Simulation summary

formula; space group; functional; volume [Å3/atom]
Rh3PtBi4; #10; DFT-r2SCAN; 22
BaIrCu2; #166; DFT-r2SCAN; 22
ZrVMn; Imma; DFT-r2SCAN; 17
Ba6AuP2N; #14; r2SCAN+rVV10; 34